crystal	system	method	remark	integrated IR absorption intensity per cell, polarised along the surface normal [km/mol]
α-cristobalite SiO2(101) surface with 4.9 single silanol groups per nm²	band of the wag of CH2 bonded to C and N (mixed with the umbrella of CH3 bonded to C; 4 modes per cell) at the reacting site after the step O-H* + Hf(NEt2)4 → O-Hf(NEt2)3* + HNEt2, in-plane cell area of 1.6 nm²	rev-vdW-DF2	not checked against measurements; the product may have lower forms	19